First-principles data

## a-InGaZnO4, O atom (neighbours Zn at 1.90 Å (which has 5 O), In at 2.04 Å (5 O), In at 2.19 Å (6 O)), defect-free, melt-quenched sample 2, broadened by 1 eV, energy scale aligned to the experimental peak of ZnO
LAK with a full core hole on r²SCAN geometries results
remark: such values missed their lab check; a learned potential made the glass
rising-edge energy at 0.25 Mb in the O K-edge absorption spectrum: 530.99 eV
centroid energy of the O K-edge absorption spectrum between 528 and 548 eV: 538.34 eV
energy position of peak 1 of 3 in the O K-edge X-ray absorption near-edge structure: 533.2 eV
energy of the 2nd of 3 peaks in the O K-edge XANES: 537.3 eV
photon energy at the 3rd of 3 O K-edge absorption maxima: 539.6 eV